First-principles data

Formula, Space group, System, Theory, Remark, Result
OsRuFe2P4, Pm, -, HSE06, doubtful, mixing enthalpy with respect to Pmc21 RuFeP2 and Pmc21 OsFeP2 -3.054 meV/atom
ordered GaP0.75As0.25, I-42m, "Si-for-As substitution, on 1 of 4 sublattice sites", r2SCAN, -, lattice parameter a 5.485 Å; cell parameter along the c axis 11.06 Å; ⟨d⟩ from the doped site to its 4 NNs 2.389 Å; volume change per atom -0.189 %
KRhTe2, R3m, "Sn-for-Rh substitution, on 1 of 7 sublattice sites", r2SCAN, "doubtful: the moment doesn't fit the electron count, so bands are partly filled on this k-mesh", total spin moment ms of the cell 0.798 Bohr magnetons; highest spin magnetic moment among all atomic sites 0.080 Bohr magnetons
TiSe2, C2/m, "In-for-Ti substitution, on 1 of 12 sublattice sites", rVV10, -, substitution energy E_sub 2.84 eV
La3Pt3InGaSn, Pm, -, HSE12s, -, V/N 23.1 Å³ per atom
Fe3Ni5, R3m, -, r2SCAN, -, V/N 11.1 Å³ per atom
VCoAs(001) slab, Pnma, slab thickness = 10.3 Å, PBEsol+SOC, -, electronic density of states near the Fermi level (within about 0.2 eV) 0.915 states/eV per atom; highest spin magnetic moment among all atomic sites 1.171 Bohr magnetons; largest single-atom μ_orb (magnitude) 0.013 Bohr magnetons
Cu5Sn, F-43m, "neutral vacant Cu site (6-fold site), Cu-rich environment, 24 atoms per supercell", PET-OMAD-S (machine-learned potential), -, defect formation enthalpy ΔHf 0.59 eV
Sn5Te6, C2/m, -, LDA, doubtful: it includes the strain energy of another functional's geometry, formation energy from the elements -0.22 eV/atom
IrNi5, Amm2, -, r2SCAN, -, lattice parameter a 4.106 Å; cell parameter along the b axis 2.554 Å; cell parameter along the c axis 12.98 Å; mass density 11.85 g/cm3; ⟨dNN⟩ 2.468 Å; smallest interatomic separation 2.436 Å
HMnOCl, Cmc21, "neutral Mn vacancy, 32-atom cell", r2SCAN+rVV10, -, total spin moment ms of the cell 5.001 Bohr magnetons; highest spin magnetic moment among all atomic sites 4.399 Bohr magnetons
CsK2Br3(010) slab, Immm, slab thickness = 10.3 Å, HISS, -, CBM depth below vacuum 1.16 eV
Mg2Sc3Ag3, C2/m, "neutral vacant Sc site (next to 8 Ag and 6 Sc), 32-atom supercell, elemental reference states", PBEsol, doubtful: it relaxed to a cell whose proportions differ from the given one's by over 8%, defect formation enthalpy ΔHf 1.65 eV
Ca2NbNi3As4, P-4m2, "neutral vacant As site (site 3 of 3), 30 atoms/cell", optPBE-vdW, -, electronic density of states near the Fermi level (within about 0.4 eV) 0.575 states/eV per atom
Co2NiGa3, P4/mmm, "Fe-for-Co substitution, on 1 of 8 sublattice sites", r2SCAN, -, substitution energy E_sub 0.60 eV
RhCo2Ni, P3m1, "(11-20) surface, 5.1 Å film", PBEsol, -, surface energy σ 2.75 J/m²